Simulation summary

We ran AM05 on the (110) surface of InN [F-43m] (12.5 Å film) and found that its surface energy σ is 1.4 J/m^2.
We ran DFT (PBE) on the (101) surface of AlCu [P4/mmm] (10.7 Å film) (remark: doubtful: it includes the strain energy of another functional's geometry) and found that its surface energy σ is 0.5 J/m^2.
We ran DFT (PBEsol) on the (010) face of In2N5Sc3 [Immm] (9.1-Å-thick slab) and found that its surface energy σ is 1.1 J/m^2.
We ran MACE-MPA-0 (machine-learned potential) on the (001) face of PdSi [P4/nmm] (15.1-Å-thick slab) and found that its surface energy σ is 1.2 J/m^2.
We ran DFT-LDA on the (111) face of Fe [Fm-3m] (9.8-Å-thick slab) (remark: doubtful) and found that its surface energy σ is 3.5 J/m^2. As measured, Fe (Im-3m) has a mean surface energy of 1.95 J/m².
We ran DFT-LDA on the (001) face of rock salt CNb (17.7-Å-thick slab) and found that its surface energy σ is 1.8 J/m^2. In experiments on CNb (Fm-3m), the mean surface energy is 2.35 J/m².
We ran DFT-LDA on the (001) face of CuS2 [Pa-3] (11.5-Å-thick slab) and found that its surface energy σ is 0.4 J/m^2.
When the (010) face of OP2Si2 [Cmc2_1] (6.4-Å-thick slab) is calculated with DFT-LDA (remark: doubtful: it includes the strain energy of another functional's geometry), the surface energy σ is 0.4 J/m^2.
We ran DFT (PBE) on the (001) face of MoW2 [Fmmm] (6.7-Å-thick slab) (remark: doubtful: it includes the strain energy of another functional's geometry) and found that its surface energy σ is 3.3 J/m^2.
When the (001) face of MoPt2 [Immm] (16.5-Å-thick slab) is calculated with MEAM (force field), the surface energy σ is 2.7 J/m^2.
We ran SevenNet-l3i5+D3(BJ) (machine-learned potential) on the (001) face of AgAsO2 [C2] (18.9-Å-thick slab) and found that its surface energy σ is 0.5 J/m^2.
When the (110) face of Al2TaTi [Pmmm] (4.6-Å-thick slab) is calculated with MACE-MPA-0 (machine-learned potential), the surface energy σ is 1.7 J/m^2.
We ran DFT (PBE) on the (100) face of epsilon-Ag3Sn (9.8-Å-thick slab) and found that its surface energy σ is 0.6 J/m^2.
We ran DFT-LDA on the (100) surface of monoclinic CoGe [C2/m] (11.3 Å film) and found that its surface energy σ is 2.2 J/m^2.
When the (11-20) face of Pb2SSe [R-3m] (8.5-Å-thick slab) is calculated with DFT (PBEsol), the surface energy σ is 0.3 J/m^2.
When the (010) surface of TiWAl4 [Amm2] (7.7 Å film) is calculated with PET-OMat-S (machine-learned potential), the surface energy σ is 1.7 J/m^2.
We ran DFT (PBEsol) on the (100) face of FeLiP [P4/nmm] (3.7-Å-thick slab) (remark: doubtful: it includes the strain energy of another functional's geometry) and found that its surface energy σ is 1.8 J/m^2.
We ran AM05 on the (11-20) surface of Si3CGe2 [P3m1] (3.6 Å film) (remark: doubtful: it includes the strain energy of another functional's geometry) and found that its surface energy σ is 0.6 J/m^2.
We ran DFT (PBE) on the (11-20) face of Al5As3P2 [R3m] (8.0-Å-thick slab) and found that its surface energy σ is 0.8 J/m^2.
We ran WC on the (110) face of tetra-auricupride (AuCu) (8.0-Å-thick slab) (remark: doubtful: it includes the strain energy of another functional's geometry) and found that its surface energy σ is 1.4 J/m^2.
We ran DFT (PBE) on the (11-20) surface of hexagonal Li3P [P63/mmc] (10.6 Å film) and found that its surface energy σ is 0.7 J/m^2.
When the (110) face of AlMn2Zn [P4/mmm] (3.8-Å-thick slab) is calculated with DFT (PBEsol), the surface energy σ is 2.0 J/m^2.
When the (10-11) surface of PtTe [R-3m] (13.5 Å film) is calculated with PW91 (remark: doubtful: it includes the strain energy of another functional's geometry), the surface energy σ is 0.8 J/m^2.
We ran PET-MAD-S 1.6 (machine-learned potential) on the (100) face of CuMgSe2 [Pmn2_1] (4.0-Å-thick slab) and found that its surface energy σ is 0.4 J/m^2.